Calculated properties

delta-GaSe (space group P63mc), sheet, 3 layers / LDA / mean electron effective mass: 0.12 m_e
tetragonal TiBrCl (space group P4/nmm, #129) / vdW-DF-C09 (remark: doubtful) / mean electron effective mass: 0.72 m_e
hexagonal BN (space group P-6m2, #187), isolated sheet, 1 layer / non-SCC DFTB+LJ (tight binding) / mean electron effective mass: 0.54 m_e
rhombohedral lanthanum lutetium zirconium oxide La₃LuZr₄O₁₄ (space group R-3m, #166) / PBEsol / mean electron effective mass: 0.72 m_e